1. TaCoIr [P63/mmc]: PBEsol bulk modulus 303 GPa
2. BaPdRhGe2 [F222], at a pressure of 0.5 GPa: PET-OMat-S (machine-learned potential) (remark: doubtful: it relaxed to a cell whose proportions differ from the given one's by over 8%) mean atomic volume 22.2 A^3/atom
3. Sr2OTe [P4/nmm], at a pressure of 8 GPa: HSE06 cell parameter a 4.597 Å, lattice parameter c 9.067 Å, ρ_calc 5.526 g/cm^3, average nearest-neighbour interatomic distance 2.561 Å, shortest center-to-vertex distance in the Sr coordination polyhedron 2.294 Å, largest Sr–ligand distance in the first coordination shell 2.430 Å
4. CrPtGa [P3m1]: r²SCAN+SOC magnetic moment per atom 1.34 μB/atom
5. FeNi7B4 [Cmm2], +1.5% shear strain between [001] and [010]: AM05 magnetic moment per atom 0.15 μB/atom
6. RuTi2O6 [P312]: LDA magnetic moment per atom 0.19 μB/atom
7. MgAu2F8 [I422]: PET-MAD-S 1.6 (machine-learned potential) elastic constant C11 38.76 GPa, elastic constant C12 74.26 GPa, elastic constant C13 39.69 GPa, elastic constant C33 130.6 GPa, elastic constant C44 26.42 GPa
8. HfSn4S4Se6 [P3m1], +2% (0001) biaxial strain, out-of-plane dimension fixed: HSE06+D3(BJ) onset energy of strong light absorption (abs. coeff. 10/μm) 2.439 eV, spectral reflectance at 589 nm 29.15 %, index of refraction at 589 nm 3.336, Im(ñ) at 589 nm 0.186, index of refraction at 193 nm 2.460, Im(ñ) at 193 nm 2.236